Computed values

| Crystal | Symmetry | Functional | Magnetization M [Bohr magnetons per atom] |
|---|---|---|---|
| Mn6SSeTe4 | P3m1 | MS0 | 2.50 |